Calculated properties

[PET-MAD-S 1.6 (machine-learned potential)] tetragonal Sc5N4P [I4/m]: elastic constant C44 = 127.2 GPa
[PET-OMat-S (machine-learned potential)] trigonal SrMg2Bi2 [P-3m1]: elastic constant C44 = 21.61 GPa, Poisson's ratio (Hill average) = 0.234, longitudinal speed of sound in a polycrystal = 3.230 km/s, transverse speed of sound in a polycrystal = 1.903 km/s, elastic Debye temperature = 196.0 K
[PET-OMat-S+D3(BJ) (machine-learned potential)] ScInN2 [P4/mmm]: elastic constant C44 = 121.2 GPa, Poisson's ratio (Hill average) = 0.236, longitudinal speed of sound in a polycrystal = 7.274 km/s, transverse speed of sound in a polycrystal = 4.274 km/s, elastic Debye temperature = 615.7 K
[rigid-ion Morse (force field)] tetragonal Ba2ZrSnO6 [P4/mmm]: elastic constant C44 = 89.49 GPa, Poisson's ratio (Hill average) = 0.252, longitudinal speed of sound in a polycrystal = 6.692 km/s, transverse speed of sound in a polycrystal = 3.851 km/s, elastic Debye temperature = 523.0 K
[MACE-MPA-0 (machine-learned potential)] rhombohedral Ti2Zr2MoC5 [R3m]: elastic constant C44 = 186.1 GPa, Poisson's ratio (Hill average) = 0.236, longitudinal speed of sound in a polycrystal = 8.684 km/s, transverse speed of sound in a polycrystal = 5.105 km/s, elastic Debye temperature = 747.8 K
[MACE-MPA-0 (machine-learned potential)] tetragonal LiCa2GaO4 [P4/mmm]: elastic constant C44 = 22.99 GPa
[MACE-MPA-0 (machine-learned potential)] tetragonal V3NbC4 [P4/mmm]: elastic constant C44 = 148.0 GPa
[PET-OMat-S (machine-learned potential)] tetragonal RbYV2O6 [P4/mmm]: elastic constant C44 = 82.76 GPa